At the r2SCAN+rVV10+SOC level, LaIr2B2N (I4/mmm, #139) shows a volume of 13 Å³/atom.
According to optB88-vdW, tantalum monoboride (Cmcm, #63) has a density of states within about 0.2 eV of the Fermi level of 0.218 states/eV per atom and a mean Fermi velocity of 6.327 10⁵ m/s.
At the HISS level, MgYSn2 (I4/mmm) (remark: without LO-TO splitting) shows a highest zone-center phonon of 229 cm-1.
At the LDA level, Au3VTe4 (P-43m, #215) (remark: doubtful) shows an electron effective mass of 1.24 m_e.
According to GGA-PBEsol, CdZn2S3 (P31m, #157) has a lowest optical phonon at the zone centre (negative if imaginary) of 56.71 cm⁻¹, a mean lattice thermal conductivity at 300 K of 11.33 W/(m K), a lattice thermal conductivity across the c axis at 300 K of 11.24 W/(m K), a lattice thermal conductivity along the c axis at 300 K of 11.51 W/(m K) and a mean lattice thermal conductivity at 300 K with a single isotope of each element of 11.90 W/(m K).
At the GGA-PBEsol level, Pd3Ni3Ge2Si (P-62m, #189) shows a resistivity at 300 K of 17 μΩ cm.
According to r²SCAN, Li2CaBr4 (C2/m) has a calculated band gap of 5.4 eV.
In experiments on unstrained PtS (tetragonal, B17, P42/mmc), the optical gap is 0.8 eV (polycrystal). According to r²SCAN, cooperite (platinum(II) sulfide) (-0.5% uniaxial strain along [100]) has a calculated band gap of 0.8 eV.
At the TM level, TaSi2C3 (P3m1, #156) shows a formation energy of 0.0 eV/atom.
According to HSE06+D3(BJ), LaSc2F3At6 (Cm, #8) has a calculated smallest direct gap of 2.151 eV.
At the OFR2 level, YNiAl (P-62m, #189) shows a formation energy of -0.6 eV/atom.
According to AM05, Cu3S2 (R32, #155) has a density of states within about 0.4 eV of the Fermi level of 0.725 states/eV per atom.